DFT results

an interstitial O2 molecule in amorphous InGaZnO4, mean over sites beside voids by HSE06 + transition-state theory with r2SCAN prefactors (remark: a learned potential made the glass; not checked against measurements; it may sooner change its charge at most sites; a lower hop is often missed; one hop doesn't show how mobile it is) -> log10 of the lowest-barrier hop rate per second for O$_{2}$ migration, charge 0, at 100 °C -16.2, log10 of the lowest-barrier hop rate per second for O$_{2}$ migration, charge 0, at 250 °C -8.0, log10 of the lowest-barrier hop rate per second for O$_{2}$ migration, charge 0, at 400 °C -3.5